First-principles data

| formula | system | method | remark | harmonic wavenumber (intensity-weighted mean) [cm-1] |
|---|---|---|---|---|
| H-passivated Si(100)-2×1 surface made up of H–Si–Si–H dimers | band of the rock of CH3 bonded to N (mixed with the rock of CH3 bonded to C; the lower in wavenumber of 2 such; 2 modes per cell) at the reacting site after the step Si-H* + Hf(NEtMe)4 → Si-NEtMe* + HfH(NEtMe)3, slab model with a cell area of 1.2 nm² | GGA-PBEsol | the product may have lower forms | 1076 |